We ran r2SCAN meta-GGA on a neutral Cu interstitial in In6PAs5 in R3 (24-atom cell) and found that its calculated gap between filled and empty levels is 0.000 eV.
When a neutral Sb-on-Te antisite in Sb4Te2S in R-3m (28-atom cell) is calculated with r2SCAN+D4, the calculated gap between filled and empty levels is 0.000 eV.
We ran HSE06+D3(BJ) on a neutral In-on-S antisite (site 2 of 4) in InGa3S4 in R3m (32-atom cell) and found that its calculated gap between filled and empty levels is 0.000 eV.
We ran HSE06+D3(BJ) on Al(As)× (site 4 of 6) in In₅AlAs₆ in P3m1 (36 atoms per supercell) (remark: doubtful: the moment doesn't fit the electron count, so bands are partly filled on this k-mesh) and found that its calculated gap between filled and empty levels is 0.000 eV, its net spin moment of the cell is 0.997 μB and its largest spin moment on one atom is 0.062 μB.
When V(Br)× in Cs₂NaFeBr₆ in I4/mmm (30 atoms per supercell) is calculated with HSE06 hybrid DFT (remark: not the ground state), the calculated gap between filled and empty levels is 0.747 eV, the net spin moment of the cell is 14 μB and the largest spin moment on one atom is 4.120 μB.
When F(O) (4-fold site) in RbScSe₂O₆ in P6₃mc (1/24 substitution) is calculated with r2SCAN meta-GGA, the calculated gap between filled and empty levels is 1.074 eV.
When vanadium at the titanium position (site 3 of 3) in Mg₂HfTi₃O₁₀ in Cm (with 11.1% vanadium) is calculated with OFR2, the calculated gap between filled and empty levels is 1.035 eV.
We ran DFT (PBEsol) on Ta(Zn) in Cu₂ZnSnS₄ in I4̄ (1/5 substitution) and found that its calculated gap between filled and empty levels is 0.000 eV and its calculated widest gap near the Fermi level is 0.211 eV.
When Re(In) in pyrochlore In₂Ge₂O₇ (1/8 substitution) is calculated with HSE06 hybrid DFT, the calculated gap between filled and empty levels is 0.721 eV, the net spin moment of the cell is 0.000 μB and the largest spin moment on one atom is 0.002 μB.
When a neutral As vacancy (site 7 of 7) in Ga4Al4As7Sb in Cm (32-atom cell) is calculated with HSE06 hybrid DFT, the calculated gap between filled and empty levels is 0.000 eV.
We ran r2SCAN meta-GGA on Pb(In) (site 2 of 3) in InGaN₂ in Pm (1/6 substitution) and found that its calculated gap between filled and empty levels is 0.000 eV.
We ran r2SCAN meta-GGA on In₃Ga₄AlSb₈ in Cm and found that its calculated gap between filled and empty levels is 0.000 eV.
When V(N)× (site 6 of 8) in InAl₃N₄ in Pm (32 atoms per supercell) is calculated with DD-PBE0, the calculated gap between filled and empty levels is 0.000 eV.
When HfZrTiPd₄As₄ in P1 is calculated with HSE06 hybrid DFT, the calculated gap between filled and empty levels is 0.000 eV.
When As substituting for Ge (site 2 of 3) in Ge3Si3C8 in R3m (16.7% As) is calculated with HSE06 hybrid DFT, the calculated gap between filled and empty levels is 0.000 eV.
When I substituting for Te in LaBiTe in P4/nmm (1 in 8) is calculated with HSE06 hybrid DFT, the calculated gap between filled and empty levels is 0.000 eV.